Q: What does HSE06+D3 give for C6H4BrNO3 (#14)?
A: The effective mass of electrons is 2.71 m_e.

Q: What does r2SCAN+rVV10 give for Ba2MnS3 (#62) (lattice parameters set to Ba2ZnS3 values) (remark: doubtful)?
A: The effective mass of electrons is 1.26 m_e.

Task: estimate the r²SCAN result for Sb2O3 (P-421c).
Answer: effective mass of electrons 0.46 m_e

Q: What does TM give for KInAs (#12) (remark: doubtful)?
A: The effective mass of electrons is 0.18 m_e.